Formula; Symmetry; Theory; Remark; Mean magnitude of the group velocity on the Fermi surface [10⁵ m/s]
Hf2NbIn; P4/mmm, No. 123; OFR2; doubtful; 3.764